First-principles data

crystal	space group	system	theory	remark	result
Rh1 Si1	Pnma, orthorhombic	one Br atom captured by the Rh monovacancy, Br next to 6 Si and 1 Rh, including the vacancy's formation, Br taken from HBr with release of H2, removed Rh referred to the pure element	r2SCAN+rVV10 on rescaled r2SCAN geometries	not checked against measurements	solution energy (without zero-point energy) 5.56 eV; solution energy (with zero-point energy from r2SCAN) 5.57 eV
LaCl3(10-10)	-	reaction La(DME)* + 3 Cl* → La vacancy + LaCl3(DME)(g) (DME = 1,2-dimethoxyethane) at a top La atom (originally bonded to 8 Cl), 1.96 nm² cell	r2SCAN+rVV10	not checked against measurements	desorption energy of the etch product 4.37 eV
hexagonal La2O3(0001) hydroxylated to 10.0 OH/nm²	-	reaction O-Zr(NMe2)3* + H2O → O-Zr(NMe2)2(OH)* + HNMe2 (co-reactant's ligand exchange; following O-H* + Zr(NMe2)4 → O-Zr(NMe2)3* + HNMe2; the grafted Zr is bonded to one O and two OH of the surface), 1.20 nm² cell	rev-vdW-DF2//r2SCAN+rVV10	r2SCAN+rVV10 missed its lab check on barriers; a higher saddle may lie on the way; the saddle covers only a later part of the step; the saddle covers only part of the step	reverse barrier (from the adsorbed products) -0.02 eV
monoclinic HfO2	-	F-Sc pair (F_O–Sc_Hf), charge -1, spin 1/2, on the O site with 3 Hf at a mean 2.08 Å, about C1 symmetry	DD-PBE0 on HSE06 geometries	-	net spin on all the F atoms 0.01 electrons; net spin on all the Hf atoms 0.63 electrons; net spin on all the O atoms 0.36 electrons; net spin on all the Sc atoms 0.00 electrons
[MoO(H2PO4)(OH)2(H2O)2] in water	-	distorted octahedral, doublet, ligand bound by 1 phosphoryl O, protonated at phosphoryl O ×2; ligand, in any protonation state: phosphate	B3LYP-D4/C-PCM with no outer waters	-	bond length from Mo to the ligand's phosphoryl O 2.053 Å; bond length from Mo to oxo 1.681 Å; shortest bond length from Mo to hydroxide 1.929 Å; longest bond length from Mo to hydroxide 1.949 Å; shortest bond length from Mo to water 2.173 Å; longest bond length from Mo to water 2.424 Å
gaseous Al2Ni(acac)4(OiPr)4	-	from the crystal with space group Ccce, 2 formula units per primitive cell	r2SCAN on an unrelaxed geometry taken from a crystal	-	energy of the S = 0 state relative to the S = 1 state 142 kJ/mol
Mo3 Si1	Pm-3n, cubic	vacancy-assisted In migration, on Mo's site, paired with a vacancy of Mo, rich limits set by the pure elements or spontaneous vacancies, ignoring other compounds	DFT-r2SCAN	this method missed its lab check; an upper bound; diffusion in real samples may be far faster	activation energy of diffusion with equilibrium vacancies (Mo-rich) 4.13 eV; activation energy of diffusion with equilibrium vacancies (Si-rich) 3.69 eV
β-Si3N4(10-10) after exchange of 1.5 N/nm² for Br at a Br:N ratio of 3:1, starting from the bare surface	-	removal of one surface atom as SiBr4(g), 1.32 nm² cell	HSE06//r2SCAN+rVV10	not checked against measurements; a rebuilt layer, which a real surface needn't reach; an upper bound	removal energy (at the easiest site found, with any ligands taken from the surface) 8.55 eV
the aqueous reaction H2O2 + Si(OH)3(SiH2F) → H2O + Si(OH)3(OSiH2F)	-	undissociated molecules at 1 mol/L in pure water, no explicit solvent	ωB97M-V/SMD//B3LYP-D4	checked against only a few measurements	Gibbs energy of reaction at 25 °C -582.2 kJ/mol; electronic energy of reaction -600.5 kJ/mol
F-43m ZnSe containing 3.4×10²⁰ cm⁻³ of P_Se defects (1.56% of Se sites)	-	periodic array of neutral dopants, at the undoped r2SCAN lattice, no spin-orbit coupling	TASK on r2SCAN geometries	the same calculation in HSE06 missed its lab check	calculated change in the band gap (undoped host with as many holes in jellium) 0.012 eV; rise of the absorption edge (undoped host with as many holes in jellium) 0.184 eV; optical effective mass (undoped host with as many holes in jellium) 0.682 m_e; unscreened plasma energy (undoped host with as many holes in jellium) 0.833 eV
gas-phase dissociative electron attachment e⁻ + MgCp(OSiMe3) → Mg(OSiMe3)⁻ + Cp	-	-	ωB97M-V//ωB97X-D3(BJ)	not checked against measurements	thermochemical threshold energy at 0 K 2.14 eV
hafnon (HfSiO4)	-	Ge-on-Hf substitution (Ge_Hf), net spin 1 μB at charge +1 and 0 μB at charge 0	HISS	this method missed its lab check	transition level above valence band (+1/0) 1.06 eV; transition level below conduction band (+1/0) 7.14 eV
Ga-doped anatase TiO2 with 2 Ga substituting for Ti and 1 oxygen vacancy per 24 formula units	-	lowest arrangement found, stress-free, space group Pm, the ideal anatase cell's axes a ≤ b	PBEsol on r2SCAN+rVV10 geometries	not checked against measurements	mean Born effective charge of Ti along a 6.34 e; mean Born effective charge of Ti along b 6.22 e; mean Born effective charge of Ti along c 5.61 e; mean Born effective charge of Ga along a 4.32 e; mean Born effective charge of Ga along b 2.84 e; mean Born effective charge of Ga along c 3.74 e
cleavage of the Sn–O bond in the tin-oxo resist model cluster Sn(CH3)2(OH)-OSn(OH)2CH3 by aqueous HCl	-	3 further explicit waters, etchant at 1 mol/L, its parts already together, a path on which the metal first binds the new group	LC-ωPBE-D3(BJ)/SMD//B3LYP-D4	this method missed its lab check; the change with temperature is unreliable; the vibrations don't confirm a saddle; a lower path may exist; the metal has fewer neighbors than in many solids, so may react far more easily than its film; the metal may hold too few waters; ωB97M-V's barriers on metals are below measured ones; forms with a further bridge, which can be much lower, were left out	log10 of the Eyring rate per bond in s⁻¹ (80 °C, 1 mol/L of preassociated etchant) 9.1
Mg/Sn co-substituted wurtzite GaN with cation-site fractions of 16.7% Mg and 16.7% Sn	-	stress-free, one quasi-random Ga32Mg8Sn8N48 cell	DFT-PBEsol	not checked against measurements	lattice constant a 3.265 Å; lattice constant c 5.284 Å
amorphous oxide of In and Ga in the atomic ratio 1:2	-	Ga atom (bonded to 4 O at 1.80 to 1.87 Å) (the higher in coupling of 2 such), defect-free, quenched sample 8	DFT-r2SCAN	such values missed their lab check; a learned potential made the glass	quadrupole coupling C_Q of ⁷¹Ga 15.4 MHz; field-gradient asymmetry η 0.50